Crystal; Space group; Theory; Calculated band gap [eV]
TlBa₂TaO₆; I4/m; r2SCANh; 3.7
SrBe₂N₂; I4/mcm; DD-r2SCANH with spin-orbit coupling; 3.8